First-principles data

Crystal & Symmetry & System & Functional & Remark & Result & lab value \\
\hline
β-NaFeO2-type zinc germanium dinitride & - & - & HSE06@PBE & - & computed VBM–CBM gap 3.26 eV & band gap 3.2 eV \\
monoclinic ordered Hg$_{0.6}$Zn$_{0.4}$Se$_{0.2}$Te$_{0.8}$ & Cm & - & PBEsol & - & mean atomic volume 31.5 Å3/atom & - \\
monoclinic ordered Sn$_{0.2}$Si$_{0.8}$ & C2 & - & AM05 & doubtful: it includes the strain energy of another functional's geometry & ΔE$_f$ 0.07 eV/atom & - \\
MoGeSi & I4mm & Cu substituting for Ge, 20% Cu & LDA & - & DOS near E$_F$ (about ±0.4 eV) 0.423 states/eV per atom & - \\